Calculations on CrFePd8Au2 (Fmmm) with AM05 (remark: not the ground state; doubtful: it includes the strain energy of another functional's geometry) yield an energy of mixing from FePd4Au and CrPd4Au in the Pmmm structure of 11.20 meV/atom.